First-principles data

- Cr4ZnSiB4 (Cmmm): r²SCAN mean atomic volume 9.1 Å³/atom
- Mg8PdPb4 (Pm-3m): r²SCAN mean atomic volume 24.6 Å³/atom
- MgMnO2 (C2/c): PBE+U mean atomic volume 10.6 Å³/atom
- CaGa2Sb2O7 (R32): r2SCAN+rVV10 mean atomic volume 15.6 Å³/atom
- Ca9Si3Sb2 (P-3m1): r²SCAN mean atomic volume 31.9 Å³/atom
- CsAgCd2F6 (Pmc21): r2SCAN+rVV10 mean atomic volume 16.1 Å³/atom
- K2Pb2Se3 (I213): r2SCAN+rVV10 mean atomic volume 30.1 Å³/atom
- Cs2RbAg3P2 (R-3m): r²SCAN mean atomic volume 31.3 Å³/atom